First-principles data

1. bare Mo(110), Sn atom (in C4H12N2Sn; bonded to 2 N, and to 4 Mo of the surface) of reacted Sn(NMe2)4 (split into C4H12N2Sn (on Mo) and 2 × C2H6N (on Mo)), coverage 0.89 per nm²: r2SCAN ΔSCF on r2SCAN+rVV10 geometries (remark: not checked against measurements; other products may be lower) core-level Sn 3d5/2 binding-energy shift (relative to Sn bonded to 4 N in gaseous Sn(NMe2)4, after adding the adsorbate-free surface's work function) -1.69 eV, initial-state part of the Sn 3d5/2 shift (relative to Sn bonded to 4 N in gaseous Sn(NMe2)4, after adding the adsorbate-free surface's work function) 1.05 eV, final-state (screening) part of the Sn 3d5/2 shift (relative to Sn bonded to 4 N in gaseous Sn(NMe2)4, after adding the adsorbate-free surface's work function) -2.74 eV
2. unsupported (111) thin film of fluorite-structured CeO2 (Fm-3m) with 5 cation layers, H2O adsorbed on both faces, 3 per 51 Å² on each: r2SCAN+rVV10 (remark: this method missed its lab check) surface energy (mean of both faces, relative to the crystal and free H2O at 0 K) 0.29 J/m2, energy change from the bare film (per H2O taken up, negative if favorable) -0.808 eV